First-principles data

Ag-Al compound Ag₂Al (Cm, No. 8), (010) slab, 8.7 Å film by GGA-PBEsol (remark: doubtful) -> density of states N(E) averaged over approximately E_F ± 0.2 eV 0.322 states/eV per atom
Fe-Co-Ni compound Fe₂Co₂Ni (I4mm, No. 107) by r²SCAN -> density of states N(E) averaged over approximately E_F ± 0.2 eV 0.814 states/eV per atom, DOS spin polarization near E_F -69.05 %, maximum spin magnetic moment on a single atom 2.908 Bohr magnetons
Ti3Co5Al2 (P4/mmm), (110) surface, 6.2 Å film by r²SCAN (remark: doubtful) -> density of states N(E) averaged over approximately E_F ± 0.2 eV 0.602 states/eV per atom, DOS spin polarization near E_F -20.33 %, maximum spin magnetic moment on a single atom 1.374 Bohr magnetons
Mn-Pt-Al compound MnPt₂Al (P4/mmm, No. 123) by DFT-LDA (remark: not the ground state) -> density of states N(E) averaged over approximately E_F ± 0.2 eV 0.524 states/eV per atom, mean Fermi speed 4.271 10⁵ m/s, DOS spin polarization near E_F -35.68 %, maximum spin magnetic moment on a single atom 3.570 Bohr magnetons